When SnB6 (space group Pm-3m) (no spin) is calculated with DFT-PBE, the volume is 11 Å3/atom.